Simulation summary

ScTiCo₂ intermetallic (space group P4/mmm), (110) surface plane, 4.2 Å slab | PBEsol | surface energy: 1.8 J/m2
BaMgCu intermetallic (space group P4/nmm), (100) surface plane, 8.7 Å slab | PBEsol | surface energy: 0.7 J/m2